First-principles data

r²SCAN gives AgRb2GaF6 (space group P-3m1) (remark: without LO-TO splitting) a top optical phonon of 505 cm-1.

r²SCAN gives ScInPbBr6 (space group P312) (remark: without LO-TO splitting) a top optical phonon of 221 cm-1.

PET-OMat-S (machine-learned potential) predicts that SnCo₂Mn (space group Fm3̄m) ([110], [001] shear strain component = +1.12%) (remark: without LO-TO splitting) has a top optical phonon of 246 cm-1.

MACE-MPA-0 (machine-learned potential) predicts that Zn₂Ni₃La (space group Cmmm) (remark: without LO-TO splitting) has a top optical phonon of 223 cm-1.

PBEsol gives SnSi₂Ge₃ (space group Cm) (+1% equibiaxial strain in (001)) (remark: without LO-TO splitting) a top optical phonon of 445 cm-1.

r²SCAN gives AlPt₄Ti (space group Cmmm) (+3% equibiaxial strain in (001)) (remark: without LO-TO splitting) a top optical phonon of 365 cm-1.

PBEsol gives Hg₅PbS₂Te₄ (space group P3m1) (lattice parameters set to CdHg₅S₂Te₄ values) (remark: without LO-TO splitting) a top optical phonon of 256 cm-1.

optB88-vdW gives Ru₂ZrHfSb₂ (space group P4̄m2) (remark: without LO-TO splitting) a top optical phonon of 192 cm-1.

r²SCAN gives PdNb₂ (space group I4/mcm) (remark: without LO-TO splitting) a top optical phonon of 303 cm-1.

r²SCAN predicts that CdCaBaSb₂ (space group Cmc2₁) (remark: without LO-TO splitting) has a top optical phonon of 214 cm-1.

r²SCAN predicts that CuPd₂Sn (space group Fm3̄m) (remark: without LO-TO splitting) has a top optical phonon of 177 cm-1.

PET-OMat-S (machine-learned potential) gives Sr3Al2As3P (space group C2) (-2.4% uniaxial strain along [100]) (remark: without LO-TO splitting) a top optical phonon of 375 cm-1.